DFT results

crystal & functional & remark & binding energy for neutral defects (> 0 is attractive) [eV] \\
\hline
neighbouring pair of Cl_S substitutions in the same S sublayer of a free-standing 2H-MoS$_2$ monolayer & r2SCAN+rVV10 & not checked against measurements & 0.34 \\